Calculated properties

Crystal & Space group & System & Functional & Remark & Result \\
\hline
B2 ScZn & No. 221 & Al substituting for Zn, 1 of 16 replaced & PBEsol & - & density of states within about 0.4 eV of the Fermi energy 0.838 states/eV per atom \\
MnN(110) & No. 87 & slab thickness = 15.8 Å & HSE12 & doubtful: it includes the strain energy of another functional's geometry & surface energy 0.96 J/m2 \\
Al8Cu2IrRu & No. 89 & neutral vacancy on the Ir sublattice, 48-atom cell, chemical potentials of the pure elements & rSCAN & doubtful: it includes the strain energy of another functional's geometry & ΔEf 2.64 eV \\
As2Ga3P & No. 5 & - & MS0 & doubtful: it includes the strain energy of another functional's geometry & formation energy per atom -0.38 eV atom⁻¹ \\
CuSb2Yb & No. 129 & - & r²SCAN & - & formation energy per atom -0.62 eV atom⁻¹ \\
Ru2AlSi & P4/mmm & Ir substituting for Ru, 1 in 16 & HSE06 & - & density of states within about 0.4 eV of the Fermi energy 0.182 states/eV per atom \\
YIr2B2 & Fddd & (010) surface, 9.2 Å film & LDA & doubtful: it includes the strain energy of another functional's geometry & surface energy 2.39 J/m2 \\
MnPt2Al & - & (110) film, about 12 Å thick, with In for the outermost Al & LDA & - & vacuum work function 4.53 eV \\
Pt3Ru2(10-11) & No. 166 & slab thickness = 4.7 Å & HSE06 & - & calculated Eg 0.00 eV \\
HfP2Sc(10-10) & No. 166 & slab thickness = 4.2 Å & optB88-vdW & - & calculated Eg 0.00 eV \\
Au2Cs3I & No. 123 & Zn substituting for Au, 25% Zn doping & r²SCAN & doubtful: the moment doesn't fit the electron count, so bands are partly filled on this k-mesh & net spin magnetization integrated over the cell 0.719 μB; maximum atom-resolved spin moment 0.049 μB \\
Ca4MgNbO6 & C2/m & - & SevenNet-0 (machine-learned potential) & - & polycrystalline shear wave velocity 3.792 km s⁻¹; Debye temperature from elastic constants 538.4 K \\